DFT results

Q: What does r2SCAN ΔSCF on r2SCAN+rVV10 geometries give for an N atom (in C6H19N2Si, which has no bond to the surface; bonded to 2 C and Si) of reacted SiMe2(NMe2)2 (turned into C6H19N2Si (with H from the slab, with no bond to the surface)) on TiN(111) covered by 2/3 ML O + 1/3 ML OH, both on the N sites that continue the bulk lattice (coverage 1.08 per nm²) (remark: not checked against measurements; an idealized termination; other products may be lower)?
A: The initial-state part of the N 1s shift (relative to N bonded to 2 C and Si in gaseous SiMe2(NMe2)2, after adding the adsorbate-free surface's work function) is 1.78 eV.